{"compound": "α-yttrium trialuminide", "method": "r2SCAN0", "volume [Å³ per atom]": 19.6}